Calculated properties

r²SCAN+rVV10 run on AlB₃N₄ in Pm, #6 finished: calculated Eg (direct) = 4.166 eV
GGA-PBEsol run on InGaTe in P3m1, -2% uniaxial strain along [0001] finished: near-Fermi-level density of states (DOS, window half-width ≈ 0.2 eV) = 0.334 states/eV per atom, mean magnitude of the group velocity on the Fermi surface = 8.089 10⁵ m/s, energy difference ΔE with respect to the unstrained lattice = 0.628 meV/atom, tension-positive uniaxial stress = -0.405 GPa
DFT-LDA run on NbTa₂Ru₃ in Cmmm, #65 (remark: doubtful: it includes the strain energy of another functional's geometry) finished: mixing enthalpy with respect to Cmmm NbTa₅ and Cmmm NbRu₅ = -142.4 meV/atom
GGA-PBEsol run on CsK₂YNb₂O₈ in P3̄m1, #164 finished: electron effective mass = 0.98 m₀
r²SCAN-L run on Ta₂WMo₃ in P4/mmm, #123 finished: near-Fermi-level density of states (DOS, window half-width ≈ 0.2 eV) = 0.479 states/eV per atom
HSE06+D3(BJ) run on GeSbSe₃ in R3̄, #148 finished: calculated VBM–CBM gap = 0.39 eV
GGA-PBEsol run on Cd₅S₃SeTe in Imm2, #44 finished: lowest ω_opt(Γ) (< 0 if imaginary) = 29.33 cm⁻¹, orientation-averaged phonon thermal conductivity at 300 K = 4.264 W/m·K, isotopically pure lattice thermal conductivity κ_pure at 300 K, averaged over x, y and z = 4.335 W/m·K
HISS run on Pd2RhAl in P4/mmm finished: Debye temperature from elastic wave velocities = 343.9 K
RS-DDH run on GeSiC₂ in P4̄m2, #115, +3% biaxial (001) strain at constant perpendicular cell length finished: calculated Eg (direct) = 2.559 eV
r²SCAN run on GaAl₃N₄ in P3m1, #156, +1.5% uniaxial deformation along [0001] finished: average volume per atom = 10.8 Å³ per atom
SevenNet-0 (machine-learned potential) run on Ga4Al2NSb5 in P3m1 finished: average volume per atom = 27.2 Å³ per atom
HSE12s+SOC run on Cs₂RbSbF₆ in Fm3̄m, #225 finished: average volume per atom = 23.1 Å³ per atom